Mg_Zn–Mg_Zn pair at the 180° (21-30) domain wall in wurtzite ZnO, IDB*-type boundary kinked every 2½ cells, advancing by displacement of its kinks, defect in the 0 charge state occupying (0.333, 0.667, 0) and (-0.667, -0.333, 0) of the non-polar parent structure's cell, 89 Å² of wall per defect | LDA on r2SCAN+rVV10 geometries (remark: not checked against measurements) | ΔE_barrier for the DW to pass the defect, overall, easier direction: 0.557 eV | maximum cumulative energy rise as the domain wall passes the defect, harder direction: 0.558 eV | clean-wall barrier for an equal wall area: 0.524 eV
cerium substituted on the hafnium site at the 180° domain wall on (010) in ferroelectric Pca2_1 Hf0.5Zr0.5O2, tetragonal distortion pattern retained, polar layers in registry, cations ordered in alternating (001) planes, q = 0, defect at fractional coordinates (0, 0, 0) of the nonpolar parent, 53 Å² of wall per defect, wall migration without O atoms leaving their cation tetrahedra | PBEsol on r2SCAN+rVV10 geometries (remark: not checked against measurements; the wall slides freely from some places) | ΔE_barrier for the DW to pass the defect, overall, easier direction: 0.393 eV | maximum cumulative energy rise as the domain wall passes the defect, harder direction: 0.413 eV